According to r2SCAN, the (100) surface of Ni3PtSi4 (P21/m) (ending in half a plane of Si over 2 Si) has a work function of 4.89 eV.
According to r2SCAN, the (10-11) surface of DyPtP (P-6m2) (ending in P over Dy) has a work function of 3.98 eV.
At the r2SCAN level, the InPd2Er2(110) surface (P4/mbm, tetragonal) (Pd-terminated, with Er2Pd2 beneath) shows a work function of 4.03 eV.
According to r2SCAN, the V4NiS8(20-1) surface (C2/m, monoclinic) (terminated by half a plane of Ni, with S, 2 S, S and 3 V beneath) has a work function of 5.35 eV.
According to r2SCAN, the (110) surface of U4Tc7Si6 (Im-3m) (ending in half a plane of Tc over 2 Si) has a work function of 4.27 eV.
According to r2SCAN, the Cu2Y3(001) surface (Cmmm, orthorhombic) (YCu2-terminated, with 2 Y beneath) has a work function of 3.34 eV.
According to r2SCAN, the Sn2PtPdBa(100) surface (P4/nmm, tetragonal) (Sn2PtPdBa-terminated, with Sn2PtPdBa beneath) has a work function of 3.70 eV.
According to r2SCAN, the Pb2Ti6O(10-11) surface (P-3m1, trigonal) (terminated by half a plane of Pb, with Ti beneath) has a work function of 3.52 eV.